Calculated properties

[r2SCAN+SOC] CdPbSe2 [P3m1] (remark: doubtful: it includes the strain energy of another functional's geometry): enthalpy of formation = -0.53 eV/atom
[vdW-DF-cx] AlCl3 [Pm-3m]: enthalpy of formation = -1.58 eV/atom [experiment: AlCl3 (C2/m): formation enthalpy -704.2 kJ/mol (298.15 K)]
[PET-MAD-S 1.6 (machine-learned potential)] orthorhombic NaLaI4 [Pmc21, No. 26]: enthalpy of formation = -1.80 eV/atom
[DFT (PBE)] rhombohedral C5SiN8 [R-3m, No. 166] (remark: doubtful: it includes the strain energy of another functional's geometry): enthalpy of formation = 1.02 eV/atom
[revPBE] monoclinic HfTa3C4 [C2/m, No. 12] (remark: doubtful: it includes the strain energy of another functional's geometry): enthalpy of formation = -0.75 eV/atom
[DFT (PBEsol)] monoclinic HfZrTiN3 [C2/m, No. 12]: enthalpy of formation = -1.87 eV/atom
[BLYP] orthorhombic ZrVTi2Si4 [Pmmm, No. 47] (remark: doubtful: it includes the strain energy of another functional's geometry): enthalpy of formation = -0.16 eV/atom
[DFT (PBE)] tetragonal TiTaRuCo [P4mm, No. 99]: enthalpy of formation = -0.40 eV/atom